Computed values

compound, symmetry, theory, bulk modulus [GPa]
Zr4Fe2N, Fd-3m, DFT-r2SCAN, 135